Formula & Symmetry & Method & Remark & Result \\
\hline
Na2Al2O(BO3)2 & P-31c & DFT-r2SCAN & - & band-gap shift per unit pressure 39.9 meV/GPa; theoretical dE_g/d ln V -2.69 eV; theoretical slope of the minimum direct gap vs. ln(V/V0) -3.06 eV; bulk modulus of elasticity 67.3 GPa \\
Na4Sn3F10 & C2/c & DFT-r2SCAN & - & band-gap shift per unit pressure -115 meV/GPa; theoretical dE_g/d ln V 2.55 eV; theoretical slope of the minimum direct gap vs. ln(V/V0) 1.45 eV; bulk modulus of elasticity 22.1 GPa \\
alpha-Zr2O(PO4)2 & C2/m & DFT-r2SCAN & - & band-gap shift per unit pressure 27.7 meV/GPa; theoretical dE_g/d ln V -1.81 eV; theoretical slope of the minimum direct gap vs. ln(V/V0) -0.70 eV; bulk modulus of elasticity 65.1 GPa \\
La3Cu3Sb4 & I-43d & DFT-r2SCAN & - & band-gap shift per unit pressure 1.1 meV/GPa; theoretical dE_g/d ln V -0.08 eV; theoretical slope of the minimum direct gap vs. ln(V/V0) -0.41 eV; bulk modulus of elasticity 73.8 GPa \\
Ba2ZrWO6 & I4/mmm & r2SCAN+U & - & band-gap shift per unit pressure -18.0 meV/GPa; theoretical dE_g/d ln V 3.10 eV; theoretical slope of the minimum direct gap vs. ln(V/V0) 2.69 eV; logarithmic volume derivative of the magnetic moment 0.43; bulk modulus of elasticity 172 GPa \\
BaCa2MgSi2O8 & P-3 & DFT-r2SCAN & - & band-gap shift per unit pressure 64.1 meV/GPa; theoretical dE_g/d ln V -7.33 eV; theoretical slope of the minimum direct gap vs. ln(V/V0) -7.39 eV; bulk modulus of elasticity 114 GPa \\
AgMgGaSe3 & Cm & r2SCAN+rVV10 & - & band-gap shift per unit pressure 49.9 meV/GPa; theoretical dE_g/d ln V -2.77 eV; theoretical slope of the minimum direct gap vs. ln(V/V0) -2.91 eV; bulk modulus of elasticity 55.6 GPa \\
BaAgSF & P4/nmm & DFT-r2SCAN & - & band-gap shift per unit pressure 47.1 meV/GPa; theoretical dE_g/d ln V -2.72 eV; theoretical slope of the minimum direct gap vs. ln(V/V0) -2.72 eV; bulk modulus of elasticity 57.7 GPa \\
AgGaGe2Se6 & Cc & r2SCAN+rVV10 & - & band-gap shift per unit pressure -25.4 meV/GPa; theoretical dE_g/d ln V 0.72 eV; theoretical slope of the minimum direct gap vs. ln(V/V0) 0.71 eV; bulk modulus of elasticity 28.3 GPa \\
EuDy2S4 & Pnma & DFT-r2SCAN & 4f levels left out; 4f moments left out & band-gap shift per unit pressure -25.9 meV/GPa; theoretical dE_g/d ln V 1.52 eV; theoretical slope of the minimum direct gap vs. ln(V/V0) 1.52 eV; logarithmic volume derivative of the magnetic moment 0.04; bulk modulus of elasticity 58.6 GPa \\
C10H8Cl2Fe & C2/c & r2SCAN+rVV10 & - & band-gap shift per unit pressure 16.7 meV/GPa; theoretical dE_g/d ln V -0.23 eV; theoretical slope of the minimum direct gap vs. ln(V/V0) -0.27 eV; bulk modulus of elasticity 13.9 GPa \\
FeGa2O4 & I41/amd & r2SCAN+U & - & band-gap shift per unit pressure 19.5 meV/GPa; theoretical dE_g/d ln V -3.73 eV; theoretical slope of the minimum direct gap vs. ln(V/V0) -4.22 eV; logarithmic volume derivative of the magnetic moment 0.03; bulk modulus of elasticity 192 GPa \\
Ag2MgSnSe4 & I-4 & r2SCAN+rVV10 & - & band-gap shift per unit pressure 25.3 meV/GPa; theoretical dE_g/d ln V -1.31 eV; theoretical slope of the minimum direct gap vs. ln(V/V0) -1.31 eV; bulk modulus of elasticity 51.7 GPa \\
TbAgSe2 & I41md & DFT-r2SCAN & 4f levels left out & band-gap shift per unit pressure 4.0 meV/GPa; theoretical dE_g/d ln V -0.21 eV; bulk modulus of elasticity 52.2 GPa \\
ScAl3C3 & P63/mmc & DFT-r2SCAN & - & band-gap shift per unit pressure -6.3 meV/GPa; theoretical dE_g/d ln V 1.11 eV; theoretical slope of the minimum direct gap vs. ln(V/V0) 0.19 eV; bulk modulus of elasticity 176 GPa \\
MgRu2O8 & P1 & r2SCAN+rVV10 & - & band-gap shift per unit pressure -18.9 meV/GPa; theoretical dE_g/d ln V 0.23 eV; theoretical slope of the minimum direct gap vs. ln(V/V0) -0.57 eV; logarithmic volume derivative of the magnetic moment -0.01; bulk modulus of elasticity 12.2 GPa \\